Hf₂SSe₃ (No. 6), antimony substitutional on selenium (Sb_Se) (site 1 of 3), 1 in every 12 substituted
functional: PET-OMat-S+D3(BJ) (machine-learned potential)
substitutional energy: 2.63 eV

NbC (I4/mmm), Mo substituting for Nb, under -0.8% of biaxial strain in the (001) plane, 1 in 16
functional: rev-vdW-DF2
remark: doubtful: it includes the strain energy of another functional's geometry
substitutional energy: 1.23 eV

Mo₂W (No. 12), lead substitutional on molybdenum (Pb_Mo) (next to 4 Mo and 4 W), 1 in every 24 substituted
functional: PET-OMat-S (machine-learned potential)
substitutional energy: 2.94 eV

W2Se3Te (P3m1), Bi substituting for W (next to 6 Se), 1 in 8
functional: PBE+D3(BJ)
substitutional energy: 4.24 eV

Si₃Sn (No. 164), phosphorus substitutional on silicon (P_Si) (next to 4 Si), 1 in every 24 substituted
functional: MACE-MPA-0 (machine-learned potential)
substitutional energy: 0.12 eV

cubic O₃SrTi, vanadium substitutional on titanium, 1 in every 8 substituted
functional: PBE
remark: doubtful
substitutional energy: 2.25 eV

Rb3Cr2Cl9 (P63/mmc), Ta substituting for Cr, 1 in 4
functional: r²SCAN
substitutional energy: 0.99 eV

C₂GeSi (No. 187), aluminum substitutional on germanium (Al_Ge), 1 in every 9 substituted
functional: r²SCAN+D3(BJ)
substitutional energy: 0.40 eV

Cd₂SSe (No. 123), iodine substitutional on sulfur (I_S), 1 in every 8 substituted
functional: PBE
remark: doubtful: it includes the strain energy of another functional's geometry
substitutional energy: 0.12 eV

AlGaN₃Sc (No. 156), cadmium substitutional on gallium (Cd_Ga) (site 2 of 2), 1 in every 6 substituted
functional: PBE
substitutional energy: 3.36 eV

Al₃AsGaPSb₂ (No. 6), tellurium substitutional on antimony (Te_Sb) (next to 4 Al), 1 in every 8 substituted
functional: LDA
remark: doubtful: it includes the strain energy of another functional's geometry
substitutional energy: 0.18 eV

YRu3Al2 (P6/mmm), Sb substituting for Al, 1 in 12
functional: PBE
remark: doubtful: it includes the strain energy of another functional's geometry
substitutional energy: 1.06 eV